Within DD-PBE0 on HSE06 geometries, the boron–chlorine complex (BC–ClC) in 4H-carborundum (4H polytype, charge -1, spin 1/2, on the hexagonal site of C and the quasi-cubic site of C, about C1 symmetry, nucleus: Si with 4 C at 1.89 to 1.90 Å and 1 Si at 2.64 Å, 2.64 Å from the atom with the most spin) (remark: the isotropic part lacks core polarization) is found to have an isotropic ²⁹Si hyperfine parameter A_iso of -13.2 MHz and an anisotropic HF interaction constant b for ²⁹Si (defined by A∥ = a + 2b) of -1.45 MHz.